Simulation summary

We ran PET-OMAD-S+D3(BJ) (machine-learned potential) on V₂Se₃SH₂ (space group Pm) and found that its volume is 13.1 Å³/atom.
When Ru₃Pt₂Ag (space group Cm) is calculated with PET-OMAD-S (machine-learned potential) (remark: without LO-TO splitting), the top zone-centre optical mode is 233 1/cm.
When TiSnS2Se2 (space group P-3m1) is calculated with rev-vdW-DF2, the formation energy per atom is -0.83 eV atom⁻¹.
We ran r²SCAN on strontium gallate (space group Pnma) and found that its conduction-band effective mass is 0.30 m0.